DFT results

* amorphous InGaZnO4 with 6.9 OH per nm², band of the antisymmetric C-H stretch of CH3 bonded to Si (6 modes per cell) at the reacting site after the step O-H* + SiMe3(NMe2) → O-SiMe3* + HNMe2, 1.2 nm² cell: DFT-PBEsol (remark: such values missed their lab check in r2SCAN+rVV10; one small patch, and a learned potential made the glass; the product may have lower forms) harmonic wavenumber (intensity-weighted mean) 3030 cm-1